Task: estimate the DFT (r2SCAN) result for Al3 Cs2 Cu1 F12 in R-3m.
Answer: mean Bader charge (Cs) 0.94 e, mean Bader charge (Cu) 0.84 e, mean Bader charge (Al) 2.64 e and mean Bader charge (F) -0.89 e